Computed values

AlCCo3 (Pm-3m, cubic), on the lattice of Co3SnC
functional: PBE
magnetization M: 0.41 μB/atom